DFT results

With r2SCAN meta-GGA, we obtain for Y4MgZn2Al in R-3m (remark: metallic, and in good metals electrons carry most of the heat) an electronic thermal conductivity κ<sub>e</sub> at 300 K estimated using the Wiedemann-Franz law of 15 W/(m·K), a K/μ of 1.64, a compressional wave velocity of 4.78 km s⁻¹, a speed of sound (transverse waves) of 2.77 km s⁻¹, a mean sound speed of 3.07 km s⁻¹, a θ<sub>D</sub> of 317 K and a κ<sub>min</sub> of 0.69 W/(m·K).
With r2SCAN meta-GGA, we obtain for YNiCuSi2 in I-4m2 (remark: metallic, and in good metals electrons carry most of the heat) an electronic thermal conductivity κ<sub>e</sub> at 300 K estimated using the Wiedemann-Franz law of 69 W/(m·K), a K/μ of 1.77, a compressional wave velocity of 6.40 km s⁻¹, a speed of sound (transverse waves) of 3.64 km s⁻¹, a mean sound speed of 4.04 km s⁻¹, a θ<sub>D</sub> of 487 K and a κ<sub>min</sub> of 1.2 W/(m·K).
With r2SCAN meta-GGA, we obtain for orthorhombic barium indium gallium germanide BaInGa<sub>2</sub>Ge in Imm2 (remark: metallic, and in good metals electrons carry most of the heat) an electronic thermal conductivity κ<sub>e</sub> at 300 K estimated using the Wiedemann-Franz law of 27 W/(m·K), a K/μ of 2.12, a compressional wave velocity of 3.60 km s⁻¹, a speed of sound (transverse waves) of 1.93 km s⁻¹, a mean sound speed of 2.16 km s⁻¹, a θ<sub>D</sub> of 221 K and a κ<sub>min</sub> of 0.49 W/(m·K).
Calculations on cubic Fe<sub>5</sub>Rh<sub>3</sub> intermetallic in Im-3m with r2SCAN meta-GGA (remark: metallic, and in good metals electrons carry most of the heat) yield an electronic thermal conductivity at 300 K from the Wiedemann–Franz law (PBEsol) of 170 W/(m·K), a K/μ of 2.00, a compressional wave velocity of 6.11 km s⁻¹, a speed of sound (transverse waves) of 3.35 km s⁻¹, a mean sound speed of 3.73 km s⁻¹, a θ<sub>D</sub> of 472 K and a κ<sub>min</sub> of 1.3 W/(m·K).